Simulation summary

r2SCAN meta-GGA run on F interstitial in amorphous InGaZnO4, charge -1, as a fluoride ion, with F bonded to Ga at 1.93 Å, Zn at 2.01 Å, Zn at 2.29 Å (remark: a learned potential made the glass) finished: highest harmonic wavenumber of the defect's atoms, with the host held = 415 cm-1, Bader charge of that F = -0.80 e